First-principles data

When BeFe2PaO6 (space group No. 1) is calculated with r2SCAN+U, the average electron effective mass is 40.00 m_0.
When RbCdCl3 (space group No. 62) is calculated with r2SCAN+rVV10, the average electron effective mass is 0.45 m_0.
We ran r2SCAN+rVV10 on K2OsO2Br4 (space group No. 139) and found that its average electron effective mass is 1.00 m_0.
When CaPtIrO6 (space group No. 163) is calculated with r2SCAN meta-GGA, the average electron effective mass is 7.50 m_0.
We ran r2SCAN+U on CaFeSiO5 (space group No. 15) and found that its average electron effective mass is 1.70 m_0.
We ran r2SCAN meta-GGA on Sn2OClF (space group Cmme) and found that its average electron effective mass is 0.36 m_0.
When C3H2K2O5 (space group P21/c) is calculated with r2SCAN+rVV10, the average electron effective mass is 4.60 m_0.
We ran r2SCAN+rVV10 on C15H17AgN2O2S (space group P-1) and found that its average electron effective mass is 9.70 m_0.